Calculated properties

CdFeF4 (space group Cmmm), start: HSE06
functional: DFT (HSE06)
band gap of the HSE06 run from which G0W0 starts: 2.19 eV